Calculated properties

BiNaCs2 (space group Cmcm, No. 63) | r²SCAN shifted to the HSE06 gap with spin–orbit coupling | refractive index at long wavelengths: 2.99 | electronic permittivity: 8.96 | refractive index at 589 nm: 2.55 | birefringence at long wavelengths: 0.269 | birefringence at 589 nm: 0.174 | onset of direct absorption at 1 per μm: 0.55 eV